First-principles data

Q: What does PBEsol give for cubic LaRbCs₂F₆ (space group Fm-3m, #225) (remark: without LO-TO splitting)?
A: The highest Γ-point phonon frequency is 466 cm⁻¹.

Task: estimate the HSE06 result for orthorhombic HgCd₂SeTe₂ (space group Imm2, #44).
Answer: average volume per atom 26.6 Å3/atom

Q: What does PBEsol give for cubic SnCrSrPbO₆ (space group F-43m, #216) (remark: doubtful: the average over energy may be far from the value at the Fermi level itself, and can even change the other way)?
A: The near-Fermi-level density of states (DOS, window half-width ≈ 0.2 eV) is 0.426 states/eV per atom.

Task: estimate the MACE-MPA-0 (machine-learned potential) result for MgCdSi2As4 (space group I-4).
Answer: bulk modulus 67 GPa

Q: What does PBEsol give for orthorhombic Ni₃MnSe₂S₂ (space group Cmm2, #35) (on the lattice of CoNi3Se2S2)?
A: The near-Fermi-level density of states (DOS, window half-width ≈ 0.2 eV) is 0.579 states/eV per atom.

Task: estimate the PBEsol+DMFT result for hexagonal Ni₃P (space group P6₃22, #182).
Answer: highest long-lived on-site d-electron moment in the paramagnetic (PM) phase 0.042 μ_B, maximum short-time (τ = 0) d-shell moment 0.988 μ_B and quasi-particle mass in units of the bare band mass 1.397

Q: What does HSE06+D3(BJ) give for trigonal ordered ZrPtSe₂.₅Te₁.₅ (space group P3m1, #156) (-2.4% biaxial strain in the (0001) plane)?
A: The calculated bandgap energy is 0.00 eV.

Q: What does r2SCAN give for tetragonal TiZrSnBaO₆ (space group P4mm, #99)?
A: The hole effective mass (harmonic mean over directions) is 0.737 m_e.

Q: What does sX-LDA give for tetragonal SnZnRb₂Te₄ (space group I-42m, #121)?
A: The calculated bandgap energy is 1.26 eV.

Task: estimate the RPA@r²SCAN result for Ta2Cr3 (space group I4/mmm).
Answer: formation energy 0.00 eV/atom

Q: What does PET-MAD-S 1.6 (machine-learned potential) give for tetragonal Ti₂Ga₂Y₂N (space group I4/mmm, #139)?
A: The Hill-averaged shear modulus GH is 13.74 GPa, the Hill-averaged Young's modulus is 38.19 GPa, the stiffness matrix element C11 is 108.8 GPa, the stiffness matrix element C12 is 35.75 GPa, the stiffness matrix element C13 is 21.72 GPa and the stiffness matrix element C33 is 144.3 GPa.

Q: What does r²SCAN+D3(BJ) give for trigonal Mo₂WSe₄Te₂ (space group P3m1, #156) (+3.6% uniaxial strain along [11-20])?
A: The conduction-band effective mass is 0.65 m_e.

Q: What does r2SCAN give for orthorhombic Cu₆AgNi (space group Pmm2, #25)?
A: The near-Fermi-level density of states (DOS, window half-width ≈ 0.4 eV) is 0.442 states/eV per atom.

Q: What does PBEsol+SOC give for tetragonal Pt₆NiMn (space group I4/mmm, #139)?
A: The near-Fermi-level density of states (DOS, window half-width ≈ 0.2 eV) is 1.176 states/eV per atom, the largest single-site spin moment (m_max) is 3.431 μ_B and the largest single-atom μ_orb (magnitude) is 0.054 μ_B.

Task: estimate the SevenNet-0 (machine-learned potential) result for tetragonal Al₂Sr₃O₆ (space group I4/mmm, #139) (+2.4% biaxial strain in the (100) plane).
Answer: energy relative to the unstrained structure 7.602 meV/atom and mean in-plane stress (negative in compression) 3.677 GPa

Q: What does MS0 give for BaAgCuSb2 (space group P4/nmm)?
A: The near-Fermi-level density of states (DOS, window half-width ≈ 0.2 eV) is 0.353 states/eV per atom.

Task: estimate the BEEF-vdW result for AlRuO3 (space group Pm-3m) (remark: doubtful).
Answer: near-Fermi-level density of states (DOS, window half-width ≈ 0.2 eV) 0.814 states/eV per atom

Q: What does r²SCAN-L give for monoclinic Fe₄Mo₃NbTi₄ (space group P2/m, #10)?
A: The calculated bandgap energy is 0.00 eV.

Q: What does r2SCAN give for TaPtSSe3 (space group P3m1) (remark: doubtful: it includes the strain energy of another functional's geometry)?
A: The formation energy is -0.71 eV/atom.

Task: estimate the r2SCAN result for cubic PtFeMnTi (space group F-43m, #216) (remark: doubtful).
Answer: net magnetization 1.26 Bohr magnetons per atom

Task: estimate the HSE06 result for L12 InNi₃ (+5.4% shear strain between [110] and [001]).
Answer: near-Fermi-level density of states (DOS, window half-width ≈ 0.2 eV) 0.317 states/eV per atom, spin polarization P close to the Fermi level -7.37 %, largest single-site spin moment (m_max) 0.587 μ_B, energy relative to the unstrained structure 11.90 meV/atom and shearing stress (τ) 5.134 GPa

Q: What does r2SCAN give for BiNbO4 (space group P-1) (-1% biaxial strain in the (010) plane)?
A: The maximum first-shell O–neighbour separation r_max is 2.356 angstrom and the relative change in the (010) interplanar spacing is 0.739 %.

Q: What does PBEsol+DMFT give for CaInVF6 (space group P312)?
A: The highest long-lived on-site d-electron moment in the paramagnetic (PM) phase is 1.966 μ_B and the maximum short-time (τ = 0) d-shell moment is 2.081 μ_B.

Q: What does r2SCAN give for delta-WN (+1.5% uniaxial strain along [0001])?
A: The unit cell dimension a is 2.839 angstrom, the lattice constant c is 2.931 angstrom, the mass density is 16.06 g/cm³, the average distance from each atom to its closest neighbor is 2.199 angstrom, the shortest W–X distance (X in the first shell) is 2.199 angstrom and the maximum first-shell W–neighbour separation r_max is 2.199 angstrom.
In experiments on unstrained WN (hexagonal, P-6m2), the density is 15940 kg/m³, or 15.94 g/cm³. In experiments on unstrained WN (simple hexagonal, P-6m2), a = 2.893, c = 2.826 Å (298 K).